DFT results

* trigonal Ti2TaB6 [P-31m]: rMS-RPBEl density of states within about 0.4 eV of the Fermi level 0.216 states/eV per atom
* triclinic Nb3Te2Se4 [P1]: rVV10 volume 24.8 Å³ per atom
* trigonal W3MoCrN5 [P3m1], substitutional Ta on the W site (Ta_{W}) (site 2 of 3), 1 of 12 replaced: PET-OMAD-S (machine-learned potential) substitution energy -2.25 eV
* monoclinic CeY3Rh4P4 [C2]: HISS calculated band gap 0.00 eV